Computed values

Compound; Case; Functional; Remark; Result
F at the Rh(111)/Ti(0001) coincidence interface; 1.00 nm² of interface per solute atom, supercell with 16:13 surface cells, rotation angle 13.9°, in-plane strains in Ti of 1.6% and 1.6%; RPBE; "the same calculation in r2SCAN missed its lab check; an idealized interface, with no sites tried inside the Ti; a lower structure may exist; the conductor would break within itself first"; Δ(2γ_int) per solute atom in the Rice-Wang model, solute on the Rh fracture surface (negative = embrittling) 0.53 eV
phosphorus segregated at the Rh(111)∥N-terminated wz-AlN(000-1) coincidence interface; A = 0.75 nm² per solute, coincidence lattice of 4:3 surface meshes, azimuthal rotation 30°, AlN strained by -0.1% and -0.1%; r2SCAN; "this method missed its lab check; an idealized interface, with no sites tried inside the AlN"; "Δ(2γ_int) per solute atom in the Rice-Wang model, solute on the Rh fracture surface (negative = embrittling) -0.22 eV; change in the Griffith work of interfacial separation due to the solute (solute on the Rh fracture surface) -0.05 J/m2"
C interstitial solute at the Sigma 3 (112) symmetric tilt grain boundary with [1-10] tilt axis in CsCl-type NiAl; A = 0.80 nm² per solute; r2SCAN; not checked against measurements; "effect of solute on work of separation, per solute atom, Rice-Wang (positive = cohesion-enhancing, negative = embrittling), ground-state solute site on either fracture surface -0.35 eV; ΔW_sep (solute at its lowest-energy fracture-surface site) -0.07 J/m2; energy to transfer the solute from an interstitial site in bulk NiAl to its most stable site on either fracture surface -1.54 eV"
carbon at the Σ13 (431)[-111] symmetric tilt boundary of face-centered cubic Cu; A = 0.98 nm² per solute; PBEsol; only its sign in r2SCAN was checked against measurements; ΔW_sep per solute atom (Rice-Wang), as-cleaved solute site, negative for embrittlement 0.40 eV
Al substituting for Si at the coincidence interface of B20 CoSi(001) with Ti-terminated TiN(111); one solute atom per 1.15 nm², matched at 6:15 surface cells, rotated by 0°, TiN strained by 1.5% and -2.4%; r2SCAN; "this method missed its lab check; an idealized interface, with no sites tried inside the TiN; the host has moments that may be an artifact; the interface was relaxed in a higher electronic state; the conductor would break within itself first"; "ΔW_sep per solute atom (Rice-Wang), solute on the TiN fracture surface, negative for embrittlement 2.47 eV; segregation-induced change in W_sep per unit area (solute staying on the TiN fracture surface) 0.34 J/m2"
S on the Ni site at the coincidence interface between NiAl(110) and O-terminated α-quartz SiO2(0001); A = 1.74 nm² per solute, coincidence lattice of 15:8 surface meshes, azimuthal rotation 30°, SiO2 strained by 2.9% and 0.8%; RPBE; "the same calculation in r2SCAN missed its lab check; an idealized interface, with no sites tried inside the SiO2; the partner has distorted; a lower, rearranged form isn't counted; the conductor would break within itself first; the fracture surfaces are metastable; the bare oxygen-rich face may have a lower form"; ΔW_sep per solute atom (Rice-Wang), solute on the NiAl fracture surface, negative for embrittlement -0.91 eV
Si at the (21-31) twin interface of hcp Ru; A = 0.93 nm² per solute; PBEsol; only its sign in r2SCAN was checked against measurements; ΔW_sep per solute atom (Rice-Wang), as-cleaved solute site, negative for embrittlement -0.10 eV
interfacial Cl in the Ir(111)/Ta-TaN(0001) coincidence interface (Ta-terminated TaN, WC structure type); A = 1.02 nm² per solute, coincidence lattice of 16:13 surface meshes, azimuthal rotation 13.9°, TaN strained by 2.7% and 2.7%; RPBE; "the same calculation in r2SCAN missed its lab check; an idealized interface, with no sites tried inside the TaN; the conductor would break within itself first"; ΔW_sep per solute atom (Rice-Wang), solute on the TaN fracture surface, negative for embrittlement -6.82 eV
Co segregated at the Σ5 (210)[001] symmetric tilt grain boundary in fcc Rh; A = 0.81 nm² per solute; PBEsol; only its sign in r2SCAN was checked against measurements; ΔW_sep per solute atom (Rice-Wang), as-cleaved solute site, negative for embrittlement 0.31 eV
C interstitial solute at the Sigma 3 (111) symmetric tilt grain boundary with [1-10] tilt axis in CsCl-type RhAl; A = 0.61 nm² per solute; RPBE; "not checked against measurements; the fracture surfaces are metastable"; effect of solute on work of separation, per solute atom, Rice-Wang (positive = cohesion-enhancing, negative = embrittling), ground-state solute site on either fracture surface -1.10 eV
manganese segregated at the Cu(111)∥N-terminated wz-AlN(000-1) coincidence interface; A = 0.72 nm² per solute, coincidence lattice of 13:9 surface meshes, azimuthal rotation 13.9°, AlN strained by -2.2% and -2.2%; PBEsol; "the same calculation in r2SCAN missed its lab check; an idealized interface, with no sites tried inside the AlN; the fracture surfaces are metastable; the conductor would break within itself first; includes a transfer of charge that parted faces wouldn't have"; ΔW_sep per solute atom (Rice-Wang), solute on the AlN fracture surface, negative for embrittlement -2.15 eV
F segregated to the coincidence interface between Mo(110) and Si-terminated 3C-SiC(111); A = 0.84 nm² per solute, coincidence lattice of 6:5 surface meshes, azimuthal rotation 19.5°, SiC strained by 2.3% and 0.2%; r2SCAN; "this method missed its lab check; an idealized interface, with no sites tried inside the SiC"; "Δ(2γ_int) per solute atom in the Rice-Wang model, solute on the Mo fracture surface (negative = embrittling) -3.24 eV; change in the Griffith work of interfacial separation due to the solute (solute on the Mo fracture surface) -0.62 J/m2"
Sn at the Σ17 (530)[001] symmetric tilt grain boundary in bcc Mo; one solute atom per 0.87 nm²; r2SCAN; only its sign was checked against measurements; "effect of solute on work of separation, per solute atom, Rice-Wang (positive = cohesion-enhancing, negative = embrittling), ground-state solute site on either fracture surface -2.12 eV; ΔW_sep (solute at its lowest-energy fracture-surface site) -0.39 J/m2"
Cu substituting for Si at the (114)[1-10] symmetric tilt grain boundary in C11b WSi2; one solute atom per 0.82 nm²; PBEsol; not checked against measurements; ΔW_sep per solute atom (Rice-Wang), as-cleaved solute site, negative for embrittlement 0.70 eV
P substituting for Si at the Σ3 (112)[1-10] symmetric tilt grain boundary in fluorite CoSi2; one solute atom per 1.04 nm²; RPBE; "not checked against measurements; the fracture surfaces are metastable"; effect of solute on work of separation, per solute atom, Rice-Wang (positive = cohesion-enhancing, negative = embrittling), ground-state solute site on either fracture surface -0.72 eV
Cl substituting for Al at the coincidence interface of Al3Sc(111) with N-terminated TiN(111); A = 0.87 nm² per solute, coincidence lattice of 1:4 surface meshes, azimuthal rotation 0°, TiN strained by -3.4% and -3.4%; PBEsol; "the same calculation in r2SCAN missed its lab check; an idealized interface, with no sites tried inside the TiN; the fracture surfaces are metastable; the conductor would break within itself first"; ΔW_sep per solute atom (Rice-Wang), solute on the Al3Sc fracture surface, negative for embrittlement -2.29 eV